Rb4Te2O3 (space group #156) by r²SCAN with independent particles and HSE06's gap => independent-particle electronic dielectric constant 3.59, Abbe coefficient 11.3, spread in the absorption edge across light polarizations 0.00 eV, absorption coefficient at 589 nm 0.00 per μm
TaHg6Te4F9 (space group #156) by r²SCAN with independent particles and HSE06's gap => independent-particle electronic dielectric constant 5.15, Abbe coefficient 6.8, spread in the absorption edge across light polarizations 0.01 eV, theoretical maximum solar cell efficiency for a film 500 nm thick 5.2 %, absorption coefficient at 589 nm 0.00 per μm
SrK6O4 (space group #215) by r²SCAN with independent particles and HSE06's gap => independent-particle electronic dielectric constant 2.74, Abbe coefficient 16.9, spread in the absorption edge across light polarizations 0.00 eV, theoretical maximum solar cell efficiency for a film 500 nm thick 0.8 %, absorption coefficient at 589 nm 0.00 per μm
BeAgKF4 (space group #82) by an independent-particle absorption spectrum (r²SCAN+rVV10, shifted to HSE06's gap) => independent-particle electronic dielectric constant 2.15, Abbe coefficient 78.6, spread in the absorption edge across light polarizations 0.41 eV, theoretical absorption onset offset E_onset − Eg 0.99 eV
ordered SnTe0.5Se0.5 (space group #11), gap: G0W0, wavelength: 1064, thickness: 500 by r²SCAN with independent particles and G0W0's gap => independent-particle electronic dielectric constant 25.92
BaTeS3 (space group #11) by r²SCAN with independent particles and HSE06's gap => independent-particle electronic dielectric constant 5.60, spread in the absorption edge across light polarizations 0.34 eV, theoretical maximum solar cell efficiency for a film 500 nm thick 5.4 %, absorption coefficient at 589 nm 0.00 per μm
ZrIn2Br6 (space group #128) by an independent-particle absorption spectrum (r²SCAN+rVV10, shifted to HSE06's gap) => independent-particle electronic dielectric constant 5.04, IPA birefringence Δn(0) in the static limit 0.013, zero-frequency IPA refractive index n(0) 2.24, Abbe coefficient 10.3, spread in the absorption edge across light polarizations 0.29 eV, theoretical absorption onset offset E_onset − Eg 0.25 eV
Ta3Pb2CsO10 (space group #38), gap: HSE06, wavelength: 589, thickness: 500 by r²SCAN with independent particles and HSE06's gap => independent-particle electronic dielectric constant 4.53